Q: What does HSE06@PBE give for the (001) surface of rutile HfO2 in P42/mnm (11.2 Å film)?
A: The calculated smallest direct gap is 5.114 eV.
Experimentally, bulk HfO2 (phase not stated) has a smallest direct gap of 5.9 eV.

Task: estimate the PET-OMAD-S (machine-learned potential) result for a neutral Si-on-Ge antisite (next to 2 Pb and 2 Si) in PbSi3Ge4 in P-4m2 (32-atom cell, from the pure elements).
Answer: formation energy 0.15 eV

Q: What does SevenNet-0 (machine-learned potential) give for the (11-20) face of NaNCO in #160 (8.6 Å film)?
A: The surface energy is 0.20 J/m2.

Q: What does PBE+D3(BJ) give for a Br-on-S substitution (BrS) (site 3 of 4) in Sn$_{2}$S$_{2}$SeTe in #156 (1 in 12)?
A: The density of states within about 0.4 eV of the Fermi level is 0.269 states/eV per atom.

Q: What does PBEsol give for a S-on-C substitution (SC) in TiHfCN in #160 (1 in 7)?
A: The density of states within about 0.4 eV of the Fermi level is 0.300 states/eV per atom.

Task: estimate the PBEsol result for the (010) face of RhSi (rhodium monosilicide) in #14 (6.9 Å film) (remark: doubtful: it includes the strain energy of another functional's geometry).
Answer: surface energy 2.12 J/m2

Task: estimate the PBE result for Ge substituting for As in zinc-blende AlAs in F-43m (1 in 27) (remark: doubtful).
Answer: net spin moment of the cell 0.241 μB and largest spin moment on one atom 0.020 μB

Q: What does MACE-MPA-0 (machine-learned potential) give for Ti$_{4}$CrMoN$_{6}$ in #12?
A: The shear modulus (Hill average) is 116.2 GPa, the Young's modulus (Hill average) is 302.3 GPa, the highest zone-centre vibration of the computed cell is 544.7 cm⁻¹, the Poisson's ratio (Hill average) is 0.301, the longitudinal speed of sound in a polycrystal is 8.091 km/s and the transverse speed of sound in a polycrystal is 4.318 km/s.